Calculated properties

DFT-HSE06 predicts that orthorhombic RbTaO3 (Cmmm, #65) has a calculated band gap of 3.50 eV.
DFT-r2SCAN predicts that monoclinic Y2ScPt6Pd3 (C2/m, #12) has a lattice constant a of 10.00 Å, a lattice constant b of 5.708 Å, a lattice constant c of 7.023 Å, a density of 14.18 g/cm³, a mean distance to the nearest neighbour of 2.821 Å and a β of the conventional cell of 90.94 °.
MACE-MPA-0 (machine-learned potential) predicts that tetragonal LaScPd2 (P4/mmm, #123) has a bulk modulus of 72 GPa.
DD-RSH-CAM gives BaMg2SbBi (P3m1) a calculated smallest direct gap of 1.498 eV.
DFT-HSE06 predicts that tetragonal AgCuZnSiSe4 (I-4, #82) has a calculated band gap of 1.92 eV.
DFT-HSE06 gives orthorhombic Rb2K2Sr3CaSb4 (Fmm2, #42) a calculated smallest direct gap of 1.915 eV.
DFT-r2SCAN predicts that B2CSe (I-42d) (remark: doubtful) has a mean electronic relative permittivity of 8.245 and a long-wavelength refractive index (mean over directions) of 2.871.
DFT-HSE06 gives tetragonal NaLi2AuI4 (I-42m, #121) a calculated band gap of 3.48 eV.
MACE-MPA-0 (machine-learned potential) predicts that tetragonal NaZn2GaO4 (I-42m, #121) has an elastic constant C44 of 57.08 GPa, a highest zone-centre vibration of the computed cell of 597.6 cm⁻¹, a Poisson's ratio (Hill average) of 0.350, a longitudinal speed of sound in a polycrystal of 5.631 km/s, a transverse speed of sound in a polycrystal of 2.704 km/s and an elastic Debye temperature of 386.2 K.
DFT-r2SCAN predicts that cubic Co2ZnSn (Fm-3m, #225) (+1.6% biaxial strain parallel to (110)) has a calculated band gap of 0.00 eV.
r2SCAN+D3(BJ) gives Cu2HgSnS2Se2 (C2) (remark: doubtful: it includes the strain energy of another functional's geometry) a formation energy of -0.37 eV per atom.
DFT-PBEsol predicts that rhombohedral Mo2Ru4RhAl (R-3m, #166) has an elastic constant C33 of 463.8 GPa, an elastic constant C44 of 102.0 GPa, a Poisson's ratio (Hill average) of 0.319, a longitudinal speed of sound in a polycrystal of 6.287 km/s, a transverse speed of sound in a polycrystal of 3.243 km/s and an elastic Debye temperature of 448.7 K.